Simulation summary

At the PBE level, LuNi4Sn (F-43m, cubic) ((001) plane strained biaxially by +0.5%) shows a ρ_calc of 10.17 g/cc, a nearest-neighbor distance averaged over all atoms of 2.611 angstrom, a minimum first-shell distance around Ni of 2.471 angstrom, a distance from Ni to its farthest first-shell neighbor of 2.489 angstrom and a strain component in the direction normal to (001) of -0.597 %.
According to PBE, fluorite-type PtAl2 (Fm-3m, cubic) ((001) plane strained biaxially by -2%) has a ρ_calc of 7.983 g/cc, a nearest-neighbor distance averaged over all atoms of 2.564 angstrom, a minimum first-shell distance around Al of 2.564 angstrom, a distance from Al to its farthest first-shell neighbor of 2.564 angstrom and a strain component in the direction normal to (001) of 2.693 %. Experiment gives unstrained PtAl2 (Fm-3m) a density of 7.963 g/cm³ (X-ray).
At the PBEsol level, CdZn5OTe5 (P3m1, trigonal) shows a ρ_calc of 5.787 g/cc, a nearest-neighbor distance averaged over all atoms of 2.483 angstrom, a lattice constant a of 4.221 angstrom, a c of 20.33 angstrom and a ⟨d⟩ from the O site to its 4 NNs of 2.307 angstrom.
At the PBE level, HfTiCN (P3m1, trigonal) shows a ρ_calc of 9.438 g/cc, a nearest-neighbor distance averaged over all atoms of 2.209 angstrom, a lattice constant a of 3.102 angstrom, a c of 5.328 angstrom and a ⟨d⟩ from the Ti site to its 6 NNs of 2.198 angstrom.
At the PBE level, L12 Pd3Fe (Pm-3m, cubic) shows a ρ_calc of 10.60 g/cc, a nearest-neighbor distance averaged over all atoms of 2.749 angstrom, a lattice constant a of 3.888 angstrom and a ⟨d⟩ from the Pd site to its 12 NNs of 2.749 angstrom. As measured, it has a = 3.851 Å (cP4, L1_2 type).
According to PBE, B20 NiSi (P2_13, cubic) ((001) plane strained biaxially by +1.6%) has a ρ_calc of 6.201 g/cc, a nearest-neighbor distance averaged over all atoms of 2.370 angstrom, a minimum first-shell distance around Ni of 2.370 angstrom, a distance from Ni to its farthest first-shell neighbor of 2.475 angstrom and a strain component in the direction normal to (001) of -2.383 %. Experiment gives unstrained NiSi (B31 (MnP type), Pnma) a density of 5.86 g/cm³.
At the PBEsol level, Au3Ag2In2Sb3 (C2/m, monoclinic) shows a ρ_calc of 10.16 g/cc, a nearest-neighbor distance averaged over all atoms of 2.793 angstrom, a lattice constant a of 13.79 angstrom, a b-axis lattice constant of 4.418 angstrom, a c of 10.00 angstrom and a conventional unit cell angle β of 131.2 degrees.
According to PBEsol, GeSb2Te4 (I-4m2) has a ρ_calc of 6.385 g/cc, a nearest-neighbor distance averaged over all atoms of 2.968 angstrom, a lattice constant a of 6.018 angstrom, a c of 11.87 angstrom and an average distance from the Te site to the atoms in its nearest-neighbour shell of 3.004 angstrom. As measured, GeSb2Te4 (stable, layered, R-3m) has a density of 6.467 g/cm³ (calculated from lattice parameters).
At the PBE level, Sn (Fm-3m) shows a ρ_calc of 7.087 g/cc, a nearest-neighbor distance averaged over all atoms of 3.401 angstrom, a lattice constant a of 4.810 angstrom and a ⟨d⟩ from the Sn site to its 12 NNs of 3.401 angstrom. As measured, Sn (white, tetragonal, I41/amd) has a density of 7.31 g/cm³ (298 K).
At the PBE level, CaRuO2Te (P4/mmm, tetragonal) shows a ρ_calc of 5.502 g/cc, a nearest-neighbor distance averaged over all atoms of 2.337 angstrom, a lattice constant a of 4.026 angstrom, a c of 5.601 angstrom and a ⟨d⟩ from the Te site to its 6 NNs of 2.831 angstrom.
According to PBEsol, GaScInN3 (Imm2, orthorhombic) has a ρ_calc of 6.744 g/cc, a nearest-neighbor distance averaged over all atoms of 2.161 angstrom, a lattice constant a of 3.145 angstrom, a b-axis lattice constant of 4.546 angstrom, a c of 9.351 angstrom and a ⟨d⟩ from the Ga site to its 6 NNs of 2.185 angstrom.
According to LDA, fcc Au has a ρ_calc of 19.76 g/cc, a nearest-neighbor distance averaged over all atoms of 2.861 angstrom, a lattice constant a of 4.046 angstrom and a ⟨d⟩ from the Au site to its 12 NNs of 2.861 angstrom. Experimentally, it has a density of 19.3 g/cm³ (fc cubic, 293 K) and a = 4.08 Å (fcc).